Computed values

orthorhombic Sn2GeSiO8 (#65), neutral vacancy on the O sublattice (next to 1 Ge and 2 Sn), 24-atom cell, μi = μi(pure element)
functional: PBE+D3
remark: doubtful: it includes the strain energy of another functional's geometry
formation enthalpy: 3.34 eV

W2Se3Te (P-3m1), neutral Te interstitial, 36-atom cell, from the pure elements
functional: PET-OMAD-S (machine-learned potential)
remark: doubtful: it includes the strain energy of another functional's geometry
formation enthalpy: 1.94 eV

rhombohedral ordered Al0.5In0.5N (#160), neutral vacancy on the N sublattice (next to 1 Al and 3 In), 28-atom cell, μi = μi(pure element)
functional: DFT (PBEsol)
formation enthalpy: 1.82 eV

rhombohedral ordered Ge1.5Si1.5N4 (#146), neutral vacancy on the Ge sublattice, 28-atom cell, μi = μi(pure element)
functional: DFT (PBE)
remark: doubtful: it includes the strain energy of another functional's geometry
formation enthalpy: 7.54 eV